Calculated properties

| Compound | Space group | System | Functional | Remark | Result |
|---|---|---|---|---|---|
| threefold-coordinated Ga atom with one dangling bond and three N neighbours, near the interface between SiO2 and the polar faces of Al0.25Ga0.75N | - | 0.6 Å into the Al0.25Ga0.75N from interface 1, the metal face, (0001), of Al0.25Ga0.75N against SiO2, total charge 0, reaction: among the atoms of Ga-H + HF, a step that breaks Ga-H and O-H and forms Al-F, Ga-O, Ga-O and H-H | HISS | one path at one site in one model; may include a change elsewhere in the stack; not checked against measurements | reaction energy, ΔE 0.76 eV |
| alpha-Ga2O3 | R-3c | Mg on Ga's site, charge +1, no free-carrier scattering, 1e20 defects/cm³ | HSE06 (partly with r2SCAN force constants) + T-matrix and Boltzmann transport | the same calculation in r2SCAN missed its lab check on dopants that give free carriers; the defect's scattering is probably a little low | average rate of phonon scattering by defects at 1.5 THz 2.6 ns⁻¹; average rate of phonon scattering by defects at 2 THz 8.3 ns⁻¹; average rate of phonon scattering by defects at 3 THz 59 ns⁻¹; average rate of phonon scattering by defects at 4 THz 95 ns⁻¹; average rate of phonon scattering by defects at 6 THz 100 ns⁻¹; average rate of phonon scattering by defects at 8 THz 150 ns⁻¹ |
| amorphous In-Ga-Zn-O (In:Ga:Zn = 3:2:1) | - | Zn atom (bonded to 4 O; to 5 O without the defect; 3.66 Å from the defect) at an O vacancy holding one H (charge +1; as H on metal; the missing O was bonded to 1 In, 2 Ga and 1 Zn; nearest metals Ga at 1.8 Å, In at 2.0 Å, Ga at 2.6 Å, Zn at 3.1 Å and Ga at 3.2 Å) | r2SCAN meta-GGA | such values missed their lab check; a learned potential made the glass | ⁶⁷Zn C_Q 16.4 MHz; EFG asymmetry parameter η 0.16 |
| adsorbed CH2 on Co/Si-terminated CoSi2(110) | - | - | rev-vdW-DF2 | this method missed its lab check | formation energy relative to CH4(g) and H2(g) 0.38 eV |
| Si0.5Ge0.5(100)-p(2×2) (clean, asymmetric-dimer model) | - | O atom (bonded to 2 H, and to Si of the surface) of intact adsorbed H2O, coverage 0.82 per nm² | PBEsol ΔSCF on r2SCAN+rVV10 geometries | one random arrangement of the alloy | BE(O 1s) relative to E_vac of the surface prior to adsorption (single-line experimental calibration) 539.66 eV |
| five-coordinate site of α-AlF3(01-12) | - | ligand transfer F* + SiCl(CH3)3 → Cl* + SiF(CH3)3, which hands Cl to a top Al atom (originally bonded to 5 F), 1.92 nm² cell | r2SCAN+rVV10 | - | interatomic Cl-Al distance in the activated complex (bond made by the reaction) 2.27 Å; interatomic Si-F distance in the activated complex (bond made by the reaction) 2.01 Å; Si-Cl separation at the saddle point (bond broken in the reaction) 2.58 Å; lower bound on the imaginary frequency of the first-order saddle point 109 cm⁻¹ |
| a free-standing (010) film of 6 cation layers cut from polar orthorhombic (Pca21) Hf0.5Zr0.5O2 | - | polar axis c, Hf and Zr in alternate planes, 2×1 cell, bare, doped with 2 Gd for Hf and 1 O vacancy per 53 Å² cell, dopants in the second cation layer | LDA on r2SCAN+rVV10 geometries | not checked against measurements; includes a move of the O vacancy to the surface | dopant formation energy with bixbyite Gd2O3 as source and monoclinic HfO2 as sink -0.214 eV per Gd; change in E_vac(dopant side) − E_vac(far side) due to doping -0.75 eV |
| P diffusion along the Σ3(111)[1-10] symmetric tilt GB in fcc Rh | - | - | r2SCAN meta-GGA | this method missed its lab check | Arrhenius activation energy for diffusion along [1-10], including any point-defect formation term 1.81 eV; Arrhenius activation energy for diffusion along [11-2], including any point-defect formation term 1.81 eV; activation energy in the easiest direction minus the bulk value -0.26 eV; minimum Qgb plus segregation energy, relative to lattice diffusion -0.33 eV |